PET-MAD-S 1.6 (machine-learned potential) gives LaCuAuGa₂ (#119) a formation enthalpy of -0.6 eV/atom. MACE-MPA-0 (machine-learned potential) gives Hf₂Ta₂WRu (#123) (superlattice with 1/1 periodicity) a formation enthalpy of -0.2 eV/atom. DFT-PBEsol predicts that Ir3Si2 (P-3m1) has a formation enthalpy of -0.7 eV/atom. DFT (r2SCAN) predicts that Ca₂Ni₃CuSiGe (#156) (superlattice with 2/2 periodicity) has a formation enthalpy of -0.5 eV/atom. DFT-PBEsol predicts that ZrTiNi₂Pd₂ (#65) (superlattice with 1/1 periodicity) has a formation enthalpy of -0.5 eV/atom. hybrid DFT (HSE06) gives Ti₆GeSb (#12) (superlattice with 2/2 periodicity) (remark: doubtful: it includes the strain energy of another functional's geometry) a formation enthalpy of -0.4 eV/atom. hybrid DFT (HSE06) gives TiNi₂Si₂ (#139) (remark: doubtful: it includes the strain energy of another functional's geometry) a formation enthalpy of -0.7 eV/atom. vdW-DF2 gives Rh₂BiSbS₂ (#4) (superlattice with 2/2 periodicity) (remark: doubtful: it includes the strain energy of another functional's geometry) a formation enthalpy of -0.3 eV/atom. DFT-PBEsol gives NiPtAl₄ (#123) (superlattice with 1/1 periodicity) a formation enthalpy of -0.7 eV/atom. MACE-MPA-0 (machine-learned potential) gives MnCo₃ (#123) a formation enthalpy of 0.1 eV/atom. TM gives CsSnClBr₂ (#38) (remark: doubtful: it includes the strain energy of another functional's geometry) a formation enthalpy of -1.5 eV/atom. PET-MAD-S 1.6 (machine-learned potential) predicts that CsAlBiH (P3m1) has a formation enthalpy of -0.4 eV/atom. r2SCAN+rVV10 gives MnPtSe2S2 (P2/m) (4 + 4 superlattice) a formation enthalpy of -0.6 eV/atom. PET-MAD-S 1.6 (machine-learned potential) gives VMoGe4 (Cmme) (2 + 2 superlattice) a formation enthalpy of -0.1 eV/atom. DFT-PBEsol predicts that Fe₃Cd (#223) has a formation enthalpy of 0.4 eV/atom. DFT (LDA) predicts that SrMgPH (#187) (remark: doubtful: it includes the strain energy of another functional's geometry) has a formation enthalpy of -0.9 eV/atom. r2SCAN+rVV10 predicts that Ca₄CdPb₂ (#166) (remark: doubtful: it includes the strain energy of another functional's geometry) has a formation enthalpy of -0.6 eV/atom. r2SCAN+rVV10 gives MnSeS (#164) (superlattice with 2/2 periodicity) a formation enthalpy of -0.8 eV/atom. vdW-DF3-opt1 gives Zr₂TeSeS₂ (#10) (superlattice with 2/2 periodicity) a formation enthalpy of -1.4 eV/atom. DFT (r2SCAN) predicts that TaMoRhCu₅ (#8) (superlattice with 2/2 periodicity) has a formation enthalpy of 0.1 eV/atom. DFT-PBEsol gives MoAs2 (P63/mmc) a formation enthalpy of -0.2 eV/atom. DFT-PBEsol predicts that Pb2Sb2O4ICl (Amm2) has a formation enthalpy of -1.3 eV/atom. SevenNet-0 (machine-learned potential) predicts that Sc₄RuAg₂Ga (#166) has a formation enthalpy of -0.5 eV/atom. DFT-PBEsol predicts that TiNi₂Pt₂ (#10) (superlattice with 1/1 periodicity) has a formation enthalpy of -0.2 eV/atom.